DFT results

crystal; case; functional; remark; result
a Si dangling bond (backed by three Si) near the interface of Hf0.5Zr0.5O2/SiO2 on Si(001); 0.6 Å into the Si from interface 1, the upper (001) face of Si against SiO2; HISS; "one site in one model; the same calculation in HSE06 failed its lab check"; U_eff = E(q+1) + E(q−1) − 2E(q) at q = 0 1.10 eV
m-phase HfO2(010) film between TiN(001) contacts; "O atom (bonded to 3 Hf at 2.08 to 2.12 Å; 3.1 Å from the defect's centre; 4.3 Å into the monoclinic HfO2(010) from the electrode's outer plane) at N on O's site (4.3 Å into the monoclinic HfO2(010) from the electrode's outer plane) in a stack"; r²SCAN; "one small model of the interface; the stack has a lower, rebuilt form; includes a wider rearrangement of the stack"; "q_Bader(O) in the ground state -1.36 e; number of electrons gained by the core-ionized atom in bands within ~1 eV of E_F 0.00"